First-principles data

CMn3Si (space group No. 140) | DFT (PBEsol) (remark: doubtful) | net magnetization: 0.17 μ_B/atom
Y3RuAu2 (space group P4/mmm), neutral Ru-on-Au antisite, 24-atom cell, from the pure elements | DFT (PBEsol) (remark: doubtful) | E_f: 1.14 eV